Calculations on VPtS4 [P2/m] with rev-vdW-DF2 yield a magnetic moment of 0.17 μB/atom. Calculations on tetragonal Mg3CdSn2S6 [P4mm, no. 99] with HSE06 yield a calculated smallest direct gap of 1.435 eV.